r2SCAN shifted to the HSE06 gap predicts that tetragonal barium zirconium oxide Ba3Zr2O7 [I4/mmm] has a refractive index at 589 nm (across c) of 2.03 and a refractive index at 589 nm (along c) of 2.06. r2SCAN+U shifted to the HSE06 gap predicts that CaMo2O4 [Cmcm] has a refractive index at 589 nm (along a) of 2.43, a refractive index at 589 nm (along b) of 2.38 and a refractive index at 589 nm (along c) of 2.35. r2SCAN+U shifted to the HSE06 gap gives triclinic cerium titanium oxide CeTi2O5 [P-1] a refractive index at 589 nm (at 12° from c) of 1.77, a refractive index at 589 nm (at 12° from a) of 2.16 and a refractive index at 589 nm (nearly perpendicular to the ac plane) of 2.42. r2SCAN shifted to the HSE06 gap predicts that monoclinic calcium vanadium nitride Ca7V3N9 [P21/m] has a refractive index at 589 nm (at 45° from c) of 2.21, a refractive index at 589 nm (along b) of 2.73 and a refractive index at 589 nm (at 43° from a) of 2.72. r2SCAN+rVV10 shifted to the HSE06 gap predicts that orthorhombic Rb5Au2OCl [Immm] has a refractive index at 589 nm (along a) of 1.90, a refractive index at 589 nm (along b) of 2.00 and a refractive index at 589 nm (along c) of 2.07. r2SCAN+rVV10 shifted to the HSE06 gap predicts that monoclinic Na4SrSi2Te6 [C2] has a refractive index at 589 nm (perpendicular to the ab plane) of 2.48, a refractive index at 589 nm (along a) of 2.69 and a refractive index at 589 nm (along b) of 2.70. r2SCAN shifted to the HSE06 gap predicts that orthorhombic PtGeSe [Pca21] has a refractive index at 589 nm (along a) of 5.13, a refractive index at 589 nm (along b) of 5.41 and a refractive index at 589 nm (along c) of 5.24. r2SCAN+rVV10 shifted to the HSE06 gap gives triclinic C8H9CoNO6 [P-1] a refractive index at 589 nm (at 35° from b) of 1.53, a refractive index at 589 nm (at 49° from a) of 1.84 and a refractive index at 589 nm (at 36° from c) of 1.87.